At the r2SCAN+rVV10 level, an O atom (bonded to H and C, and to Hf of the surface; donating an H bond to O) of intact adsorbed MeOH on fluorinated m-HfO₂(001) with 7.6 bridging F/nm² (surface concentration Γ = 0.95 nm⁻²) (remark: one of several forms of this termination; the surface is metastable, as it has a lower form) shows an O–H bond length of 0.98 Å, an O–C bond length of 1.44 Å, an adsorbate–surface O–Hf bond length of 2.24 Å, a H···O distance as donor D in D–H···O of 1.91 Å and a height h above the top non-H atom of the adsorbate-free slab of 0.9 Å.
According to r2SCAN+rVV10, a surface O atom (bonded to H and Si, and to Ti of the adsorbate; donating an H bond to O; 0.4 Å below the adsorbate-free surface's top heavy atom; one of 2 alike) beside intact adsorbed TiI4 on amorphous SiO2 with 4.1 OH per nm² (coverage 0.69 per nm²) (remark: one small patch, and a learned potential made the glass; the surface is metastable, as it has a lower form) has an O–H bond length of 0.99 Å, an O–Si bond length of 1.62 Å, an O(surface)-Ti(adsorbate) bond distance of 2.26 Å and a H···O distance as donor D in D–H···O of 1.60 Å.
At the r2SCAN+rVV10 level, a surface O atom (bonded to H and Al, and to Al of the adsorbate; 0.1 Å below the adsorbate-free surface's top heavy atom) beside intact adsorbed AlMe2Cl on amorphous Al2O3 with 7.2 OH per nm² (coverage 0.90 per nm²) (remark: one small patch, and a learned potential made the glass; the surface is metastable, as it has a lower form; a bond of the surface opens) shows an O–H bond length of 0.96 Å, an O–Al bond length of 1.83 Å and an O(surface)-Al(adsorbate) bond distance of 1.84 Å.
According to r2SCAN+rVV10, an O atom (in OH; bonded to H, and to Si of the surface; accepting an H bond from O) of reacted H2O2 (split into 2 × OH (on Si)) on Si(100)-2×1 surface saturated with H–Si–Si–OH dimers, all oriented the same way within a row (surface concentration Γ = 0.85 nm⁻²) (remark: other products may be lower) has an O–H bond length of 0.96 Å, an adsorbate–surface O–Si bond length of 1.66 Å, a r(H···A) as hydrogen-bond acceptor from O–H of 2.05 Å and a height h above the top non-H atom of the adsorbate-free slab of 0.7 Å.
According to r2SCAN+rVV10, a surface O atom (bonded to H and 3 Zr; donating an H bond to O; 1.3 Å below the adsorbate-free surface's top heavy atom) beside reacted tBuCOOH (split into C5H9O2 (on Zr) and H (on O)) on OH-terminated m-ZrO₂(-111) (4.5 bridging OH nm⁻²) (surface concentration Γ = 0.75 nm⁻²) (remark: other products may be lower) has an O–H bond length of 0.97 Å, a length of the shortest oxygen–zirconium bond of 2.19 Å, a longest O–Zr bond length of 2.31 Å and a H···O distance as donor D in D–H···O of 1.89 Å.
According to r2SCAN+rVV10, an O atom (bonded to H and C, and to Ga of the surface; donating an H bond to N) of intact adsorbed EtOH on bare GaN(10-10) surface (surface concentration Γ = 1.01 nm⁻²) (remark: at best metastable, as a reacted form is lower) has an O–H bond length of 1.11 Å, an O–C bond length of 1.44 Å, an adsorbate–surface O–Ga bond length of 1.98 Å, a H···N distance as donor D in D–H···N of 1.45 Å and a height h above the top non-H atom of the adsorbate-free slab of 1.5 Å.
According to r2SCAN+rVV10, a surface O atom (bonded to H and 3 In; 0.1 Å above the adsorbate-free surface's top heavy atom) beside reacted acetylacetone (enol) (split into C5H7O2 (on In) and H (on O)) on bare bixbyite In2O3(111) (coverage 0.56 per nm²) (remark: other products may be lower) has an O–H bond length of 0.96 Å, a length of the shortest oxygen–indium bond of 2.23 Å and a longest O–In bond length of 2.31 Å.
According to r2SCAN+rVV10, an O atom (bonded to H and C) of intact adsorbed acetic acid on p(2×2) asymmetric-dimer phase of clean Si₀.₅Ge₀.₅(100) (surface concentration Γ = 0.82 nm⁻²) (remark: one random arrangement of the alloy) has an O–H bond length of 1.03 Å, an O–C bond length of 1.29 Å and a height h above the top non-H atom of the adsorbate-free slab of 2.5 Å.
At the r2SCAN+rVV10 level, a surface O atom (bonded to H and 3 La; donating an H bond to O; 0.4 Å above the adsorbate-free surface's top heavy atom) beside reacted MeOH (split into CH3O (on La) and H (on La and O)) on bare (0001)-oriented slab of hexagonal La₂O₃ (surface concentration Γ = 0.83 nm⁻²) (remark: other products may be lower) shows an O–H bond length of 0.98 Å, a length of the shortest oxygen–lanthanum bond of 2.36 Å, a longest O–La bond length of 2.63 Å and a H···O distance as donor D in D–H···O of 1.76 Å.